| formula | symmetry | case | functional | result |
|---|---|---|---|---|
| VNi2Si | Fm-3m | - | rSCAN | electronic DOS in a window of about ±0.2 eV centered on the Fermi energy 0.716 states/eV per atom; mean Fermi velocity ⟨v_F⟩ 2.987 10⁵ m/s |
| CsAgO | I4/mmm | starting from the I-4m2 structure | DFT (PBEsol) | formation energy from the elements -0.82 eV per atom |